[MACE-MPA-0+D3(BJ) (machine-learned potential)] CuCd2AlTe4 (I-42m) (remark: without LO-TO splitting): highest zone-center phonon frequency = 284 cm⁻¹
[rVV10] V5CuFe4 (P4/mmm) (remark: without LO-TO splitting): highest zone-center phonon frequency = 297 cm⁻¹
[MACE-MPA-0 (machine-learned potential)] NbMoPtNi (Pmmm) (remark: without LO-TO splitting): highest zone-center phonon frequency = 209 cm⁻¹
[PBEsol] ZrTi2Ta6 (C2/m) (remark: without LO-TO splitting): highest zone-center phonon frequency = 196 cm⁻¹
[PBEsol] CoPt (P4/nmm) (remark: without LO-TO splitting): highest zone-center phonon frequency = 264 cm⁻¹
[MACE-MPA-0 (machine-learned potential)] Y3RhZn2 (P4/mmm) (remark: without LO-TO splitting): highest zone-center phonon frequency = 152 cm⁻¹
[LDA] YAgO2 (R-3m) (remark: without LO-TO splitting): highest zone-center phonon frequency = 628 cm⁻¹
[PET-OMat-S (machine-learned potential)] Dy4SiSe3 (I4/mmm) (remark: without LO-TO splitting): highest zone-center phonon frequency = 313 cm⁻¹